LuYCl6 (C2); DFT-HSE06; calculated direct gap Eg^dir 6.11 eV
LiTl2VO4 (I-4); DFT-HSE06; calculated direct gap Eg^dir 3.86 eV
Rb2BeMnF6 (Fm-3m); DFT-HSE06; calculated direct gap Eg^dir 6.72 eV
TlAgTe2 (I-42d); DFT-HSE06; calculated direct gap Eg^dir 0.11 eV; ρ_calc 6.69 g/cm3; energy above the lowest-energy combination of other phases 7 meV/atom